First-principles data

At the r2SCAN level, a Zn atom (bonded to 4 O at 1.86 to 2.18 Å) in low-density a-InGaZnO4 model with ρ = 5.53 g·cm⁻³ (quenched sample no. 2, free of defects) (remark: such values missed their lab check; a learned potential made the glass) shows a C_Q (e²qQ/h) of ⁶⁷Zn of -37.9 MHz and a quadrupolar asymmetry parameter ηQ of 0.73.